Calculated properties

a single Rh adatom on Rh(111) with In in a quarter of its top layer / DFT (PBEsol) (remark: the added element's arrangement is assumed) / distance to the nearest Rh atom (at its lowest site): 2.49 Å / height above the clean surface's outermost atom (at its lowest site): 1.46 Å / Bader charge (at its lowest site): -0.09 e / magnitude of its Hirshfeld spin moment (at its lowest site): 0.00 μB